{"compound": "ZrAl", "space_group": "Cmcm", "system": "Cl at a vacancy of Al near Al on Zr's site", "method": "r2SCAN + defect scattering theory", "remark": "not checked against measurements; may depend on the cell's size", "isotropic average of the dilute-limit defect resistivity per at.% [μΩ cm per at.%]": 56.8, "a-axis residual resistivity per atomic percent in the dilute limit [μΩ cm per at.%]": 25.0, "dρ_0,b/dc (c → 0) [μΩ cm per at.%]": 73.1, "dilute-limit defect resistivity per at.% for current along c [μΩ cm per at.%]": 72.3}
{"compound": "bare monoclinic HfO2(001)", "system": "N atom (in C6H16NSi; bonded to 2 C and Si) of reacted SiH3(NiPr2) (split into C6H16NSi (on Hf and O) and H (on Hf)), coverage 0.95 per nm²", "method": "r2SCAN+rVV10", "remark": "the surface is metastable, as it has a lower form; other products may be lower", "d(N–C) [Å]": 1.48, "d(N–Si) [Å]": 1.68, "height above the topmost non-hydrogen atom of the adsorbate-free surface [Å]": 2.7}
{"compound": "Ti2AlC", "space_group": "P6_3/mmc, hexagonal", "system": "MAX phase, uniaxial tension along [10-10], all other stress components relaxed", "method": "r²SCAN", "transverse strain along [-12-10] at 1% tensile strain [%]": -0.2, "transverse strain along [-12-10] at 2.5% tensile strain [%]": -0.4, "transverse strain along [-12-10] at 5% tensile strain [%]": -0.7, "transverse strain along [-12-10] at 7.5% tensile strain [%]": -1.0, "transverse strain along [-12-10] at 10% tensile strain [%]": -1.4, "transverse strain along [-12-10] at 12.5% tensile strain [%]": -1.6}
{"compound": "4H-carborundum", "system": "defect pair of vanadium on the Si site and Ga on the Si site, 4H polytype, charge -1, spin 1/2, on the hexagonal site of Si and the quasi-cubic site of Si, about Cs symmetry, nucleus: Si with 4 C at 1.84 to 1.90 Å, 3.12 Å from the atom with the most spin, mean of 2 alike", "method": "r2SCAN on HSE06 geometries", "spin density integrated over the atom's Voronoi cell [electrons]": 0.008}
{"compound": "H-terminated Si(100)-(2×1) (one H per dimer atom)", "system": "band of the antisymmetric C-H stretch of CH3 bonded to C (the higher in wavenumber of 2 such; 4 modes per cell) at the reacting site after the step Si-H* + Ir(acac)3 → Si-Ir(acac)2* + Hacac, cell area 1.2 nm²", "method": "rev-vdW-DF2", "remark": "the product may have lower forms", "ω_harm (intensity-weighted mean) [cm⁻¹]": 3047}
{"compound": "Ge4SeS3", "space_group": "P-1, triclinic", "system": "Li on the Ge site, atomically ordered alloy, substitution at the 2i Wyckoff site, 3 neighbouring S atoms, average site–S distance 2.44 Å", "method": "HSE06 + a hydrogenic model with r2SCAN's band mass", "remark": "not checked against measurements", "(0/-1) defect level above the top of the valence band [eV]": 0.04, "(0/-1) defect level below the bottom of the conduction band [eV]": 1.59}
{"compound": "bare Ti(0001)", "system": "ordered monolayer of the carboxylic acid C9H18O2 (R-COOH → RCOO* + ½ H2, R = octyl)", "method": "BEEF-vdW on rev-vdW-DF2 geometries", "remark": "this kind of calculation missed its lab check; r2SCAN+rVV10's magnetism here may be an artefact; at one density or more, a carboxylate has bent over, and binds through its carbon too; at one density or more, without spin, though the layer may be magnetic", "energetically most favorable coverage on a per-molecule basis (out of 3.85, 4.49 and 5.39) [molecules/nm²]": 3.85}
{"compound": "Co(tmeda)Cl2 adsorbed on Co/Si-terminated CoSi(100) precovered with 2.6 N(CH3)2 per nm²", "system": "1.56 nm² cell, tmeda: tetramethylethylenediamine", "method": "optB88-vdW//rev-vdW-DF2", "remark": "the same calculation in rev-vdW-DF2 missed its lab check on clean surfaces; an adsorbed state may be short-lived", "E_ads (negative if bound) [eV]": -2.29, "coverage-induced change in adsorption energy from the clean surface (positive if weaker) [eV]": 1.37}
{"compound": "the gas-phase ion-pair formation e⁻ + LaCl2(OEt) → LaCl2⁺ + OEt⁻ + e⁻", "method": "ωB97M-V//ωB97X-D3(BJ)", "remark": "not checked against measurements", "thermochemical threshold at 0 K [eV]": 9.33}
{"compound": "step [CH3][N]1[Si]2[N]([CH3])[C]12[CH3]* -> cyclo[C(CH3)(NCH3)N(CH3)Si]* on Ni(111)", "method": "r2SCAN+rVV10//rev-vdW-DF2", "remark": "the same calculation in rev-vdW-DF2 missed its lab check; further bonds break past the saddle; the top lies below the separated reactants or products", "ETS − EIS, with the adsorbed reactant as initial state [eV]": 0.53}
{"compound": "silanol-terminated SiO2 (α-cristobalite, (101) face) with 4.9 single ≡Si–OH sites per nm²", "system": "C atom (in a molecule with no bond to the surface; bonded to 2 H and 2 C; one of 2 alike) of intact adsorbed BuSH, coverage 0.61 × 10¹⁴ cm⁻²", "method": "HSE06 ΔSCF on r2SCAN+rVV10 geometries", "remark": "not checked against measurements", "core-level C 1s binding-energy shift (relative to C bonded to 2 H and 2 C in gaseous BuSH, the lower in binding energy of 2 such) [eV]": -0.44}
{"compound": "SiO2 on the polar faces of 4H-SiC", "system": "Si atom (bonded to 4 C at 1.79 to 1.90 Å; bonded to the added C; 5.8 Å into the 4H-SiC from the interface at the Si face (0001) of 4H-SiC) at interstitial C (charge 0; spin moment 2 μB; 6.8 Å into the 4H-SiC from the interface at the Si face (0001) of 4H-SiC) in a stack", "method": "r2SCAN ΔSCF on HSE06 geometries", "remark": "atoms' shifts narrowly missed their lab check; one small model of the interface; the mean of any spin-split line; the frozen core made Si's shifts 12% too large in test molecules", "ΔBE(Si 2p) vs. the interior average of defect-free 4H-SiC [eV]": -0.27}
{"compound": "In-Ga-Zn oxide (amorphous, 3:1:1 metal atomic ratio)", "system": "O atom (bonded to 3 In and 1 Ga; 3.77 Å from the defect) at interstitial H (charge -1; as a hydroxyl; nearest metals Ga at 2.4 Å, In at 2.5 Å, In at 2.6 Å, Ga at 2.9 Å and In at 3.1 Å)", "method": "LAK on r2SCAN geometries", "remark": "such values missed their lab check; a learned potential made the glass; it may ionize in a larger cell; metals trap two of the electrons, and in HSE06 such forms are almost never as stable as charge +1; includes a lasting rearrangement of the glass", "¹⁷O quadrupole coupling constant (C_Q) [MHz]": 2.19}
{"compound": "cubic diamond (carbon)", "system": "substitutional Li, μ_tot(q = -1) = 2 μB, μ_tot(q = -2) = 1 μB", "method": "r²SCAN", "remark": "this method missed its lab check", "(-1/-2) defect level above the top of the valence band [eV]": 2.83, "(-1/-2) defect level below the bottom of the conduction band [eV]": 1.53}
{"compound": "gaseous SiCl(OMe)3", "system": "name: chlorotrimethoxysilane", "method": "binary-encounter-Bethe (BEB) theory on G0W0 levels//ωB97X-D3(BJ)", "remark": "not checked against measurements", "Maxwellian electron-impact ionization rate coefficient at Te = 2 eV [m³/s]": 2.5e-16, "Maxwellian electron-impact ionization rate coefficient at Te = 3 eV [m³/s]": 2.6e-15, "Maxwellian electron-impact ionization rate coefficient at Te = 5 eV [m³/s]": 2e-14, "Maxwellian electron-impact ionization rate coefficient at Te = 10 eV [m³/s]": 1.2e-13}
{"compound": "In-Ga-Zn oxide (amorphous, 2:1:1 metal atomic ratio)", "system": "O atom (bonded to 2 In and 2 Zn; 2.92 Å from the defect) at an O vacancy with one H 2.6 Å away (charge -1; as H on metal; the missing O was bonded to 1 In, 1 Ga and 2 Zn; the metals nearest to the vacant site are Ga at 1.6 Å, In at 1.7 Å, Zn at 2.2 Å, Zn at 2.3 Å and Zn at 3.6 Å)", "method": "LAK on r2SCAN geometries", "remark": "such values missed their lab check; a learned potential made the glass; metals trap two of the electrons, and in HSE06 such forms are almost never as stable as charge +1", "¹⁷O quadrupole coupling constant (C_Q) [MHz]": 2.33}
{"compound": "bare Ru(0001) slab", "system": "W atom (in C5O5W; bonded to 5 C, and to 3 Ru of the surface) of the adsorbed product of the step W(CO)6 → W(CO)5* + CO*, coverage 0.99 × 10¹⁴ cm⁻²", "method": "PBEsol ΔSCF on r2SCAN+rVV10 geometries", "remark": "its lab check passed, but had no case like this; its calibration, in a metal, may not carry over; the product may have lower forms; less sure for a transition metal in a compound", "EB(W 4f7/2) (EF = 0, calibrated to one experimental line) [eV]": 31.12}
{"compound": "the reaction CH3CH(CH3)OH* → CH3CH(CH3)O* + H* on Ir(111) precovered with 2.5 Me-amd per nm²", "system": "1.61 nm² cell, Me-amd: N,N'-dimethylacetamidinate", "method": "rev-vdW-DF2", "remark": "this method missed its lab check on clean surfaces' barriers; any barrier to entering the layer is left out", "saddle-point energy with respect to the gaseous reactant [eV]": -0.08}
{"compound": "a-InGaZnO4 at a low density of 4.75 g/cm³", "system": "O atom (neighbours Ga at 1.89 Å (which has 4 O), Ga at 1.91 Å (4 O), Zn at 1.95 Å (4 O); 2.12 Å from the defect) at an O vacancy (charge +2; the missing O was bonded to 2 In and 1 Ga; nearest metals Ga at 2.0 Å, In at 2.4 Å, Zn at 2.8 Å, Ga at 2.8 Å and In at 2.8 Å), broadening width 1 eV, energies corrected to reproduce the experimental peak in ZnO", "method": "LAK with a full core hole on r2SCAN geometries", "remark": "such values missed their lab check; a learned potential made the glass; includes a lasting rearrangement of the glass", "O K-edge absorption onset at a cross section of 0.25 Mb [eV]": 531.89, "centroid energy of the O K-edge absorption spectrum between 528 and 548 eV [eV]": 538.38, "location of the 1st of 3 maxima in the O K-edge absorption cross-section [eV]": 533.4, "O K-edge XAS peak position (peak 2 of 3) [eV]": 536.6, "photon energy at the 3rd of 3 O K-edge absorption maxima [eV]": 541.4}
{"compound": "hafnium zirconate", "space_group": "Cmmm, orthorhombic", "system": "Co on the Hf site", "method": "r²SCAN", "remark": "this charge state isn't settled", "Q_Bader(Co), q = -1 [e]": 1.75}
{"compound": "bare Cu(111)", "system": "C atom (in C5H5; bonded to H and 2 C, and to Cu of the surface; one of 5 alike) of reacted LaCp3 (split into C10H10La (on Cu) and C5H5 (on Cu)), coverage 1.14 per nm²", "method": "PBEsol ΔSCF on r2SCAN+rVV10 geometries", "remark": "its lab check passed, but had no case like this; other products may be lower", "EB(C 1s) (EF = 0, calibrated to one experimental line) [eV]": 284.32}
{"compound": "polar-oriented Al0.25Ga0.75N with SiO2 overlayers", "system": "O atom (bonded to 1 Si at 1.60 Å and 1 Ga at 1.81 Å with an angle of 120°; 3.1 Å from the defect's centre; 0.9 Å into the amorphous SiO2 from the interface at the metal face (0001) of Al0.25Ga0.75N) at a Ga dangling bond (backed by three N) (charge 0; spin moment 1 μB; 0.5 Å into the Al0.25Ga0.75N from the interface at the metal face (0001) of Al0.25Ga0.75N) in a stack", "method": "HSE", "remark": "one small model of the interface", "ground-state intrinsic atomic orbital (IAO) charge on the oxygen atom [e]": -0.87}
{"compound": "zinc-blende GaP", "space_group": "F-43m", "system": "vacancy on P's site, charge +1", "method": "HSE06 (partly with r2SCAN force constants) + T-matrix", "remark": "not checked against measurements; the defect's scattering is probably a little low; a charged defect's resonance can depend on the cell's size; a lower structure may have been missed; this charge state may not be the stable one; rough, as an atom is too loosely held to be harmonic", "lowest resonant phonon-scattering frequency, sharp or broad, from the scattering phase shifts [THz]": 1.2}
{"compound": "In-Ga-Zn oxide (amorphous, 2:1:3 metal atomic ratio)", "system": "O atom (bonded to 3 In and 1 Zn; 3.07 Å from the defect) at an O vacancy holding one H (charge -1; as H on metal; the missing O was bonded to 2 In and 2 Zn; nearest metals In at 1.4 Å, In at 2.3 Å, Zn at 2.4 Å, Zn at 3.1 Å and Zn at 3.1 Å)", "method": "LAK on r2SCAN geometries", "remark": "such values missed their lab check; a learned potential made the glass; it may ionize in a larger cell; metals trap two of the electrons, and in HSE06 such forms are almost never as stable as charge +1", "¹⁷O quadrupole coupling constant (C_Q) [MHz]": 4.00}